DFT results

Compound & Space group & Method & Enthalpy of formation [eV atom⁻¹] \\
\hline
Mg$_{2}$SiS$_{4}$ & Fd$\bar{3}$m, No. 227 & DFT (r2SCAN) & -1.19 \\
ordered K$_{0.5}$Li$_{0.5}$MnO$_{2}$ & Pmn2$_{1}$, No. 31 & r2SCAN+U+rVV10 & -2.05 \\
RbTlSe & C2/m & r2SCAN+rVV10 & -0.89 \\
Ba$_{2}$As & P$\bar{3}$m1, No. 164 & DFT (r2SCAN) & -1.09 \\
Li$_{3}$Sb$_{5}$O$_{13}$ & R3, No. 146 & DFT (PBEsol) & -1.60 \\
Mn$_{2}$CoGa & Ama2, No. 40 & DFT (r2SCAN) & -0.18 \\
Ta2NbS2 & Aem2 & r2SCAN+rVV10 & -0.91 \\
FeICl & I2$_{1}$2$_{1}$2$_{1}$, No. 24 & r2SCAN+U & -0.77 \\
tetragonal Ho1 Na2 Si2 & I4/mmm & DFT (r2SCAN) & -0.21 \\
PrPd6Zn & Fm-3m & DFT (r2SCAN) & -0.50 \\
LaMgAuP$_{2}$ & P3m1, No. 156 & DFT (r2SCAN) & -1.07 \\
TlCdO$_{2}$Cl & C2/m, No. 12 & hybrid DFT (HSE06) & -0.87 \\